* first transition state in the aqueous cleavage of the Si-O bond of Si(OH)3-OH by HF with H3O⁺, 3 further explicit waters, etchant at 1 mol/L, its parts already together, associative path; at this point: Si-F forms and 3 H transfers: B3LYP-D4/C-PCM Si–O_LG distance (LG: leaving group) 1.697 angstrom, magnitude of the unstable-mode frequency 195 cm-1, Si···F distance for the bond being formed 2.166 angstrom, forming bond–leaving group bond angle 177 °
* a (110) superlattice of perovskite SrTiO3 and BaZrO3, 2 and 2 cation planes in turn, stress-free, space group P2, pseudocubic axes a ≤ b: DFT-PBEsol (remark: the same calculation in PBEsol on the r2SCAN+rVV10 structure missed its lab check) aa component of the electronic dielectric tensor 5.36, high-frequency dielectric constant along b 5.39, electronic (ion-clamped) permittivity along c 4.99
* α-cristobalite SiO2(101) slab with single (Q3) silanols at a coverage of 4.9 nm⁻², C atom (in C7H12HfNO; bonded to 3 H and N; one of 2 alike) of the adsorbed product of the step O-Hf(C5H5)(NMe2)2* + H2O → O-Hf(C5H5)(NMe2)(OH)* + HNMe2 (earlier: HfCp(NMe2)3 binds at O-H and loses NMe2 as HNMe2), surface coverage 0.61 nm⁻²: HSE06 ΔSCF on r²SCAN+rVV10 geometries (remark: its lab check passed, but had no case like this; the product may have lower forms) C 1s core ionization energy (relative to the vacuum level of the surface with no adsorbate, calibrated using one experimental peak) 291.05 eV
* Si(100)-(2×1), with one F on each dimer atom, etch step (*Si)2(*SiF)SiF + H2O(g) → (*Si)2(*SiF)Si(OH) + HF(g) (H2O replacing F), 1.18 nm² cell: HSE06-D3(BJ)//r²SCAN+rVV10 with a CCSD(T) cluster correction (remark: r2SCAN+rVV10 missed its lab check on barriers) E_a (from the adsorbed state) 1.33 eV, E(TS) − E(separated reactants) 0.81 eV, energy barrier for the back reaction from the adsorbed product complex 0.97 eV